DFT results

When rhombohedral Cu4 Mo1 Ti3 (No. 166) is calculated with r²SCAN, the N(E) within ~0.2 eV of EF is 0.944 states/eV per atom.

We ran r²SCAN on hexagonal C4 Sc1 Zr1 (No. 191) (on the lattice of ZrScB4) and found that its N(E) within ~0.2 eV of EF is 0.349 states/eV per atom.

When cubic manganese aluminum (No. 221) is calculated with GW (G0W0 from PBE), the N(E) within ~0.2 eV of EF is 1.186 states/eV per atom and the spin polarization near the Fermi level is -42.47 %.

We ran HSE on tetragonal Fe1 In1 Zr2 (No. 123) and found that its N(E) within ~0.2 eV of EF is 0.395 states/eV per atom, its spin polarization near the Fermi level is 20.48 % and its largest local magnetic moment (spin contribution) is 2.129 μ_B.

When tetragonal Al4 Co1 Cu2 (No. 123) is calculated with HISS, the N(E) within ~0.2 eV of EF is 0.241 states/eV per atom, the Hill shear modulus is 75.03 GPa, the Hill-averaged Young's modulus is 189.6 GPa, the elastic tensor component C11 is 269.3 GPa, the elastic tensor component C12 is 39.37 GPa and the elastic tensor component C13 is 90.51 GPa.

When BaLaC (P4/nmm) (on the lattice of BaLaO) is calculated with GGA-PBEsol (remark: doubtful: it relaxed to a cell whose proportions differ from the given one's by over 8%), the N(E) within ~0.2 eV of EF is 1.033 states/eV per atom.

We ran GGA-PBEsol on FeCo5Pd (R3m) (-0.8% uniaxial strain along [11-20]) and found that its N(E) within ~0.2 eV of EF is 1.070 states/eV per atom, its spin polarization near the Fermi level is -64.80 %, its largest local magnetic moment (spin contribution) is 2.441 μ_B, its elastic strain energy is 0.616 meV per atom and its axial stress under uniaxial loading (tensile positive) is -2.199 GPa.

We ran HSE on cubic Au1 Pd1 Tl1 Zr1 (No. 216) and found that its N(E) within ~0.2 eV of EF is 0.301 states/eV per atom and its average electron speed at the Fermi level is 8.286 10⁵ m/s.

When hexagonal Co5 Cr1 (No. 189) is calculated with r²SCAN (remark: doubtful), the N(E) within ~0.2 eV of EF is 0.829 states/eV per atom, the spin polarization near the Fermi level is -50.11 % and the largest local magnetic moment (spin contribution) is 3.161 μ_B.

We ran r²SCAN on cubic Lu1 Ru1 Zn4 (No. 216) (remark: doubtful: the average over energy may be far from the value at the Fermi level itself, and can even change the other way) and found that its N(E) within ~0.2 eV of EF is 0.557 states/eV per atom.

We ran rVV10 on hexagonal Cu2 In3 Ti3 (No. 189) (-0.8% biaxial strain in the (0001) plane) and found that its N(E) within ~0.2 eV of EF is 0.870 states/eV per atom, its spin polarization near the Fermi level is -23.41 %, its largest local magnetic moment (spin contribution) is 0.148 μ_B, its elastic strain energy is 1.058 meV per atom and its average in-plane stress (tensile positive) is -1.234 GPa.

When rhombohedral Pb3 Se1 Te4 Zn2 (No. 160) is calculated with vdW-DF2, the N(E) within ~0.2 eV of EF is 0.107 states/eV per atom.

When trigonal S1 Sc6 (No. 162) is calculated with GGA-PBEsol, the N(E) within ~0.2 eV of EF is 1.289 states/eV per atom.

When hexagonal Ge1 Ir1 (No. 194) is calculated with WC, the N(E) within ~0.2 eV of EF is 0.363 states/eV per atom and the average electron speed at the Fermi level is 8.206 10⁵ m/s.

We ran r2SCAN+rVV10 on B31 rhodium monogermanide and found that its N(E) within ~0.2 eV of EF is 0.443 states/eV per atom.

We ran BEEF-vdW on trigonal Co1 Rh5 (No. 164) (+1% biaxial strain in the (0001) plane) and found that its N(E) within ~0.2 eV of EF is 1.331 states/eV per atom, its spin polarization near the Fermi level is -8.87 % and its largest local magnetic moment (spin contribution) is 1.758 μ_B.

We ran GGA-PBEsol on orthorhombic Bi1 La3 Lu1 Sb3 (No. 38) (-0.75% biaxial strain in the (001) plane) and found that its N(E) within ~0.2 eV of EF is 0.156 states/eV per atom, its elastic strain energy is 1.290 meV per atom and its average in-plane stress (tensile positive) is -0.820 GPa.

We ran HSE on tetragonal Co4 Pd1 Pt3 (No. 99) and found that its N(E) within ~0.2 eV of EF is 0.374 states/eV per atom, its spin polarization near the Fermi level is -40.82 % and its largest local magnetic moment (spin contribution) is 2.378 μ_B.

We ran rMS-RPBEl on tetragonal Ca1 Pt6 Ti1 (No. 123) and found that its N(E) within ~0.2 eV of EF is 0.688 states/eV per atom.

We ran mBEEF on trigonal Co1 Cu2 Ni3 (No. 156) (+2.4% uniaxial strain along [11-20], other dimensions held) and found that its N(E) within ~0.2 eV of EF is 0.849 states/eV per atom, its spin polarization near the Fermi level is -65.24 % and its largest local magnetic moment (spin contribution) is 1.904 μ_B.

We ran optB88-vdW+SOC on trigonal C4 Hf2 Ta1 V3 (No. 164) and found that its N(E) within ~0.2 eV of EF is 0.510 states/eV per atom, its largest local magnetic moment (spin contribution) is 0.811 μ_B and its largest single-atom μ_orb (magnitude) is 0.003 μ_B.

When orthorhombic Cr3 Mn2 Mo2 Ru1 (No. 47) is calculated with WC (remark: doubtful), the N(E) within ~0.2 eV of EF is 0.939 states/eV per atom, the spin polarization near the Fermi level is 52.37 % and the largest local magnetic moment (spin contribution) is 2.824 μ_B.

We ran rMS-RPBEl on BaMnAlIn2 (P4/mmm) and found that its N(E) within ~0.2 eV of EF is 0.436 states/eV per atom.

When hexagonal titanium (No. 191) (+0.5% uniaxial strain along [0001]) is calculated with HSE12s (remark: doubtful: the average over energy may be far from the value at the Fermi level itself, and can even change the other way), the N(E) within ~0.2 eV of EF is 0.497 states/eV per atom.

We ran r²SCAN on tetragonal Cu2 In1 Y2 (No. 127) (+1.6% uniaxial strain along [110]) and found that its N(E) within ~0.2 eV of EF is 0.741 states/eV per atom, its elastic strain energy is 1.330 meV per atom and its axial stress under uniaxial loading (tensile positive) is 1.249 GPa.

We ran GGA-PBEsol on tetragonal C1 Ga2 Ti6 (No. 123) and found that its N(E) within ~0.2 eV of EF is 1.022 states/eV per atom, its Hill shear modulus is 81.62 GPa, its Hill-averaged Young's modulus is 205.4 GPa, its elastic tensor component C11 is 268.5 GPa, its elastic tensor component C12 is 81.70 GPa and its elastic tensor component C13 is 95.64 GPa.

We ran r²SCAN on alpha-elemental tin and found that its N(E) within ~0.2 eV of EF is 0.031 states/eV per atom.

When tetragonal Fe1 Ir1 La1 Sn2 (No. 119) is calculated with MS-PBEl (remark: not the ground state), the N(E) within ~0.2 eV of EF is 0.598 states/eV per atom, the spin polarization near the Fermi level is 16.67 % and the largest local magnetic moment (spin contribution) is 2.597 μ_B.

We ran r²SCAN on MgTaRh2 (P4/mmm) (remark: doubtful: it relaxed to a cell whose proportions differ from the given one's by over 8%) and found that its N(E) within ~0.2 eV of EF is 0.739 states/eV per atom and its average electron speed at the Fermi level is 3.474 10⁵ m/s.

We ran DFT-LDA on trigonal sodium titanium disulfide (No. 164) (at 15 GPa) and found that its N(E) within ~0.2 eV of EF is 0.468 states/eV per atom and its average electron speed at the Fermi level is 3.962 10⁵ m/s.

When tetragonal O1 Sc2 Y2 (No. 123) (at 6 GPa) is calculated with r²SCAN, the N(E) within ~0.2 eV of EF is 0.965 states/eV per atom.

We ran vdW-DF3-opt1 on cubic Cu1 Mo3 (No. 223) (on the lattice of Mo3Pt) and found that its N(E) within ~0.2 eV of EF is 0.853 states/eV per atom.